First-principles data

Crystal	Case	Method	Remark	Distance from the C atom to its nearest neighbour, O (charge +6) [Å]	Displacement of the C atom from the lattice site (charge +6) [Å]
ZnO	C-for-O substitution	r2SCAN	this charge state isn't settled	1.29	2.13